Calculated properties

Pb2ZrTiO6 (R3m), Ru on Zr's site / DFT (r2SCAN) / nearest-neighbor Ru-O distance (charge state +1) 1.91 angstrom / Ru off-site displacement, q = +1 0.14 angstrom / nearest-neighbor Ru-O distance (charge state 0) 1.91 angstrom / Ru off-site displacement, q = 0 0.16 angstrom / nearest-neighbor Ru-O distance (charge state -1) 2.00 angstrom / Ru off-site displacement, q = -1 0.16 angstrom
cubic Sc2O3 (Ia-3), Ru on Sc's site, on the 8a site with 6 O neighbours at a mean 2.12 Å / DFT (r2SCAN) / nearest-neighbor Ru-O distance (charge state -1) 2.17 angstrom / Ru off-site displacement, q = -1 0.00 angstrom / nearest-neighbor Ru-O distance (charge state -4) 2.04 angstrom / Ru off-site displacement, q = -4 1.19 angstrom